{"formula": "BFO", "sg": "No. 161", "case": "ferromagnetic", "xc": "r²SCAN", "net spin moment [μB per atom]": 0.96, "experiment": "BiFeO3 (perovskite): saturation moment per atom 0.01 μB (in a saturating field, 5 K, weak ferromagnetism of canted antiferromagnet, epitaxial film, SQUID magnetometry)"}
{"formula": "Fe₂PtCo", "sg": "No. 47", "case": "lattice fixed to that of Fe₂PtPd", "xc": "r2SCAN+rVV10", "electronic DOS in a window of about ±0.2 eV centered on the Fermi energy [states/eV per atom]": 0.851, "average Fermi velocity [10⁵ m/s]": 3.324, "spin polarisation of the electronic states near the Fermi level [%]": -70.48, "highest spin moment of any atom [Bohr magnetons]": 3.132}
{"formula": "BaCaHf₂O₆", "sg": "No. 121", "xc": "MACE-MPA-0 (machine-learned potential)", "frequency of the lowest Γ-point optical mode (negative values denote imaginary frequencies) [1/cm]": -103.4}
{"formula": "sinoite (disilicon dinitride oxide)", "case": "uniaxially strained by +1% along [010]", "xc": "PBE", "static k value": 6.3, "experiment": "unstrained Si2N2O (orthorhombic, Cmc21): static permittivity 6.1 (ceramic, sintered with Li2O additive)"}
{"formula": "NiFe", "sg": "No. 69", "case": "uniaxially strained by -2% along [100]", "xc": "PBEsol", "a [Å]": 4.820, "b lattice parameter [Å]": 7.133, "c [Å]": 9.975, "crystallographic density Dx [g/cm³]": 8.874, "average distance from each atom to its closest neighbor [Å]": 2.411, "minimum first-shell distance around Fe [Å]": 2.410, "experiment": "unstrained NiFe (tetrataenite, P4/mmm): density 8.275 g/cm³ (calculated from cell)"}
{"formula": "Nb₄TaVC₂N₄", "sg": "No. 8", "case": "uniaxially strained by +1% along [100]", "xc": "r²SCAN", "a [Å]": 5.968, "b lattice parameter [Å]": 5.664, "c [Å]": 7.785, "crystallographic density Dx [g/cm³]": 8.791, "average distance from each atom to its closest neighbor [Å]": 2.207, "minimum first-shell distance around Ta [Å]": 2.209}
{"formula": "Sr₂TiZrO₆", "sg": "No. 123", "case": "at 2 GPa", "xc": "PBEsol", "cell volume per atom [Å^3/atom]": 12.7}
{"formula": "Mg₃Zn₅O₈", "sg": "No. 8", "case": "-1.5% (100) biaxial strain", "xc": "rigid-ion Morse (force field)", "strain energy [meV atom⁻¹]": 2.944, "average in-plane stress (tensile positive) [GPa]": -2.731}